Calculated properties

Ru2O2IBr3 [P1], cell parameters taken from Nb2O2IBr3 by rVV10 → electronic density of states near the Fermi level (within about 0.2 eV) 0.511 states/eV per atom
Ru2CuAl3 [Cmmm] by optB88-vdW → electronic density of states near the Fermi level (within about 0.2 eV) 0.329 states/eV per atom
TaW7 [P4/mmm] by DFT-HSE06 (remark: doubtful) → electronic density of states near the Fermi level (within about 0.2 eV) 0.284 states/eV per atom
A15 Ta3Sn by DFT (LDA) → electronic density of states near the Fermi level (within about 0.2 eV) 1.233 states/eV per atom
Zr3N2 [R-3m], under 4.5 GPa by revTPSS → electronic density of states near the Fermi level (within about 0.2 eV) 0.501 states/eV per atom
YPd6Al [P4/mmm] by AM05 → electronic density of states near the Fermi level (within about 0.2 eV) 0.719 states/eV per atom
φ-AgIn2, (110)-plane biaxial strain: -3% by DFT-HSE06 → electronic density of states near the Fermi level (within about 0.2 eV) 0.303 states/eV per atom, avg. in-plane stress (+ = tension) -2.379 GPa
Ca3Ag2Ga [P4/mmm] by DFT (LDA) → electronic density of states near the Fermi level (within about 0.2 eV) 0.591 states/eV per atom
LaCoP [I41md] by DFT (LDA) → electronic density of states near the Fermi level (within about 0.2 eV) 0.969 states/eV per atom
ZrVAl2 [P4/mmm], cell parameters taken from TiVAl2 by DFT (LDA) → electronic density of states near the Fermi level (within about 0.2 eV) 0.605 states/eV per atom, mean magnitude of the group velocity on the Fermi surface 4.126 10⁵ m/s
ScCo3B [Pm-3m] by DFT-HSE06 → electronic density of states near the Fermi level (within about 0.2 eV) 0.522 states/eV per atom, spin polarization near the Fermi level -59.57 %, max. atomic spin moment ms 1.987 μ_B
BaSrNi4 [Immm] by DFT-r2SCAN (remark: doubtful: the average over energy may be far from the value at the Fermi level itself, and can even change the other way) → electronic density of states near the Fermi level (within about 0.2 eV) 1.207 states/eV per atom
Mo4GaGe [P4/mmm] by DFT (LDA) → electronic density of states near the Fermi level (within about 0.2 eV) 0.729 states/eV per atom
Ca2PtGaN [P4/mmm] by vdW-DF3-opt1 → electronic density of states near the Fermi level (within about 0.2 eV) 0.671 states/eV per atom
TaPdTe3S [Cm], cell parameters taken from PtPdTe3S by HSE06+D3(BJ) → electronic density of states near the Fermi level (within about 0.2 eV) 0.475 states/eV per atom
Fe5Ge [Cmmm] by r2SCAN+rVV10 → electronic density of states near the Fermi level (within about 0.2 eV) 0.547 states/eV per atom, spin polarization near the Fermi level -40.46 %, max. atomic spin moment ms 2.805 μ_B